Calculated properties

We ran r2SCAN on Ca1 O6 Sn2 Sr1 (space group P4/mmm, no. 123) and found that its crystallographic density D_x is 5.784 g/cm³, its nearest-neighbor distance averaged over all atoms is 2.185 Å, its unit cell dimension a is 4.045 Å, its c lattice constant is 8.089 Å and its ⟨d⟩ from the Sn site to its 6 NNs is 2.023 Å.

When Ag1 Ni1 S2 (space group P63/mmc, no. 194) is calculated with PBEsol, the atomic volume is 16.9 Å³/atom.

When Al6 As1 P5 (space group Cm, no. 8) is calculated with r2SCAN, the atomic volume is 20.9 Å³/atom.

We ran PBEsol on La4InGa3O12 (space group P-1) and found that its harmonic mean of the directional hole effective masses is 2.531 m₀, its arithmetic mean of the Voigt and Reuss shear moduli is 71.65 GPa, its VRH-averaged elastic modulus E is 187.8 GPa, its Poisson's ratio (Hill) is 0.310 and its polycrystalline longitudinal sound velocity is 6.008 km s⁻¹.

When O4 Rb3 Re1 (space group Imm2, no. 44) (uniaxial strain ε = -1.2% along [001]) is calculated with PBEsol, the unit cell dimension a is 6.396 Å, the cell parameter along the b axis is 9.139 Å, the c lattice constant is 5.908 Å, the crystallographic density D_x is 4.872 g/cm³, the nearest-neighbor distance averaged over all atoms is 2.150 Å and the shortest Re nearest-neighbour distance is 1.797 Å.

When CrP2 (space group P-6m2) is calculated with PBEsol+DMFT, the highest long-lived on-site d-electron moment in the paramagnetic (PM) phase is 0.039 μ_B and the max. d-shell μ_inst is 1.900 μ_B.

We ran r2SCAN on Ti3Co13 (space group P-6m2) (at 4 GPa) (remark: doubtful) and found that its net spin moment is 1.02 μB per atom.

We ran MACE-MPA-0 (machine-learned potential) on Pt4Cu3AgAs8 (space group P-3m1) and found that its heat of formation is -0.14 eV atom⁻¹.

When B2AsN (space group R3m) is calculated with r2SCAN, the crystallographic density D_x is 4.708 g/cm³, the nearest-neighbor distance averaged over all atoms is 1.720 Å, the unit cell dimension a is 3.031 Å, the c lattice constant is 29.42 Å and the ⟨d⟩ from the N site to its 4 NNs is 1.751 Å.

When Ba1 O6 P2 (space group C2/c, no. 15) is calculated with r2SCAN, the harmonic mean of the directional hole effective masses is 2.488 m₀.

We ran TPSSh on C10H8BrN3O2 (space group P21/m, no. 11) (under biaxial strain of +2% in the (001) plane) and found that its computed minimum direct energy gap is 3.233 eV.

We ran PBEsol0 on Li3 O4 U1 (space group P2/c, no. 13) and found that its net spin moment is 0.12 μB per atom.

When N4 W1 Zn3 (space group I-42m, no. 121) is calculated with PBEsol, the arithmetic mean of the Voigt and Reuss shear moduli is 63.12 GPa, the VRH-averaged elastic modulus E is 167.5 GPa, the elastic constant C11 is 220.1 GPa, the elastic constant C12 is 130.9 GPa and the elastic constant C13 is 133.6 GPa.

We ran LDA on Au3 Cu2 Sn1 (space group Cmmm, no. 65) and found that its atomic volume is 15.8 Å³/atom.

When B1 Br4 Na1 (space group Cmcm, no. 63) is calculated with r2SCAN, the crystallographic density D_x is 3.229 g/cm³, the nearest-neighbor distance averaged over all atoms is 2.187 Å, the unit cell dimension a is 9.734 Å, the cell parameter along the b axis is 7.397 Å, the c lattice constant is 10.10 Å and the mean radius of the first coordination shell around the bromine site is 2.027 Å.

When Co3 Ni5 Ti1 (space group Imm2, no. 44) is calculated with PBEsol, the DOS within ~0.2 eV of E_F is 1.188 states/eV per atom, the spin polarisation near the Fermi level is -61.70 % and the highest spin moment of any atom is 1.413 μ_B.

When SiN2 (space group Pa-3) is calculated with SCAN+rVV10, the m_e* is 0.64 m₀.

When B4 In1 P4 Sb1 (space group Imm2, no. 44) is calculated with PBEsol, the heat of formation is 0.01 eV atom⁻¹.

We ran PBEsol on Cs2 Pb1 Te2 (space group Ibam, no. 72) (ε_biax = +2.4% in the (001) plane, all other strains zero) and found that its computed minimum direct energy gap is 1.639 eV.

We ran PBEsol on InSc3N4 (space group R3m) (+3.6% biaxial strain in the (0001) plane) and found that its ⟨σ_∥⟩ (tension positive) is 8.547 GPa.

We ran PBEsol on brownmillerite Ba2In2O5 (uniaxial strain ε = -2% along [010]) (remark: doubtful) and found that its harmonic mean of the directional hole effective masses is 0.685 m₀.

We ran PBEsol on As2 Bi3 Ga3 In2 (space group Imm2, no. 44) (ε_biax = +1.5% in the (001) plane, all other strains zero) and found that its DOS within ~0.2 eV of E_F is 0.122 states/eV per atom, its strain energy per atom is 3.974 meV/atom and its ⟨σ_∥⟩ (tension positive) is 1.439 GPa.

When AgCu7 (space group R-3m) is calculated with r2SCAN, the atomic volume is 12.3 Å³/atom.

We ran PBEsol on Al3 As7 Ga1 In1 Y2 (space group Cm, no. 8) and found that its heat of formation is -0.46 eV atom⁻¹.

We ran r2SCAN on Ag3P11 (space group Cm) (-4.5% biaxial strain in the (001) plane) and found that its harmonic mean of the directional hole effective masses is 0.343 m₀ and its ⟨σ_∥⟩ (tension positive) is -6.327 GPa.

When Hf3TiFe2 (space group Amm2) (on the lattice of Hf3TiRu2) is calculated with BLYP, the computed E_g is 0.00 eV.

When Mo1 S1 Se3 Te2 W2 (space group P1, no. 1) (P1 site ordering, fraction of unlike pairs = 38%) is calculated with optB86b-vdW (remark: doubtful: it includes the strain energy of another functional's geometry), the E − E(Cm order, 42% unlike pairs) is -3.830 meV/atom.

We ran HSE06 on B6 Lu2 Mg1 (space group P63/mmc, no. 194) (remark: doubtful: it includes the strain energy of another functional's geometry) and found that its heat of formation is -0.49 eV atom⁻¹.

We ran r2SCAN on Mg1 Se1 (space group R3m, no. 160) and found that its atomic volume is 26.2 Å³/atom.

When Fe2 Pd1 Pt1 (space group Pmmm, no. 47) is calculated with PET-OMat-S (machine-learned potential), the heat of formation is -0.15 eV atom⁻¹.

We ran MACE-MPA-0 (machine-learned potential) on In5 Mg1 O8 (space group F-43m, no. 216) and found that its heat of formation is -1.81 eV atom⁻¹.

As measured, C1 O2 (solid, Pa-3) has a Young's modulus of 13.12 GPa (80 K). When C1 O2 (space group P42/mnm, no. 136) is calculated with HSE06+D3, the computed minimum direct energy gap is 8.740 eV, the arithmetic mean of the Voigt and Reuss shear moduli is 2.70 GPa, the VRH-averaged elastic modulus E is 7.08 GPa, the elastic constant C11 is 6.38 GPa, the elastic constant C12 is 5.84 GPa and the elastic constant C13 is 5.51 GPa.